Calculated properties

formula & symmetry & method & result \\
\hline
Cs5Au2Po & I4/mcm, no. 140 & DFT-r2SCAN & Au 5d PDOS at EF (states/eV/Au atom) 0.010; Po 6p PDOS at EF (states/eV/Po atom) 0.24 \\
BaAgZn2 intermetallic & Cmcm, no. 63 & DFT-r2SCAN & Ba 5d PDOS at EF (states/eV/Ba atom) 0.79; Ag 4d PDOS at EF (states/eV/Ag atom) 0.034; Zn 3d PDOS at EF (states/eV/Zn atom) 0.005 \\
BaMgAgAl2 intermetallic & Imm2, no. 44 & DFT-r2SCAN & Ba 5d PDOS at EF (states/eV/Ba atom) 0.75; Ag 4d PDOS at EF (states/eV/Ag atom) 0.041; Al 3p PDOS at EF (states/eV/Al atom) 0.48 \\
LaMgSn intermetallic & P6_3/mmc, no. 194 & DFT-r2SCAN & La 5d PDOS at EF (states/eV/La atom) 0.39; La 4f PDOS at EF (states/eV/La atom) 0.046; Sn 5s PDOS at EF (states/eV/Sn atom) 0.006; Sn 5p PDOS at EF (states/eV/Sn atom) 0.12 \\
manganese zirconium telluride (MnZrTe4) & P2/m, no. 10 & r²SCAN+rVV10 & Mn 3d PDOS at EF (states/eV/Mn atom) 0.32; Zr 4d PDOS at EF (states/eV/Zr atom) 0.49; Te 5s PDOS at EF (states/eV/Te atom) 0.009; Te 5p PDOS at EF (states/eV/Te atom) 0.45 \\
scandium gallium carbide (Sc3GaC) & Pm-3m, no. 221 & DFT-r2SCAN & Sc 3d PDOS at EF (states/eV/Sc atom) 0.098; Ga 4s PDOS at EF (states/eV/Ga atom) 0.00; Ga 4p PDOS at EF (states/eV/Ga atom) 0.019; C 2p PDOS at EF (states/eV/C atom) 0.002 \\
copper sulfide (Cu3S2) & P-42_1m, no. 113 & DFT-r2SCAN & Cu 3d PDOS at EF (states/eV/Cu atom) 0.53; S 3p PDOS at EF (states/eV/S atom) 0.78 \\
Lu2Pd2Pb & P4/mbm & DFT-r2SCAN & Lu 5d PDOS at EF (states/eV/Lu atom) 0.67; Lu 4f PDOS at EF (states/eV/Lu atom) 0.002; Pd 4d PDOS at EF (states/eV/Pd atom) 0.14; Pb 6s PDOS at EF (states/eV/Pb atom) 0.038; Pb 6p PDOS at EF (states/eV/Pb atom) 0.43 \\